With r2SCAN meta-GGA, we obtain for a neutral H interstitial defect in ordered CdS0.5Se0.5 in R3m (48-atom supercell) a largest shift of a host atom of 0.908 Å.